First-principles data

- H interstitial in amorphous In-Ga-O (In:Ga = 3:1), number of atoms: 180, sample index: 4: r2SCAN + transition-state theory (remark: a learned potential made the glass; the activation energy is too high, to judge by measurements; corrected for the glass's own relaxation) log10 of the diffusivity's Arrhenius prefactor in cm²/s (charge +1, 100 to 400 °C) -1.8
- hydrogen interstitial in low-density a-InGaZnO4 with a density of 5.24 g cm⁻³, number of atoms: 168, sample index: 1: HSE06 (relaxed in HSE06) + transition-state theory with r2SCAN prefactors (remark: a learned potential made the glass; the activation energy is too high, to judge by measurements) log10 of the diffusivity's Arrhenius prefactor in cm²/s (charge +1, 100 to 400 °C) -1.5